crystal  system  method  remark  result
SiO2 on Si(001)  Si dangling bond (backed by three Si, a model of the Pb1 centre) with added O near the interface, 0.7 Å into the Si from interface 2  HISS  one site in one model; the site was built around H, so may be tight; a lower structure may be missing; the passivant also bonds to other atoms; the defect moves or rebonds away from this site; not checked against measurements  binding energy (positive if bound) relative to a free O atom (charge +1 before and after) 6.23 eV; binding energy (positive if bound) relative to a free O atom (Fermi level at the VBM of Si) 6.17 eV
Si4O5N2 on Si(001)  Si dangling bond (backed by three Si, a model of the Pb1 centre) with added O near the interface, 1.1 Å into the Si from interface 2  HISS  one site in one model; the site was built around H, so may be tight; a lower structure may be missing; the passivant also bonds to other atoms; not checked against measurements  binding energy (positive if bound) relative to a free O atom (charge -1 before and after) 5.94 eV; binding energy (positive if bound) relative to a free O atom (Fermi level at mid-gap of Si) 5.17 eV; binding energy (positive if bound) relative to a free O atom (Fermi level at the CBM of Si) 5.87 eV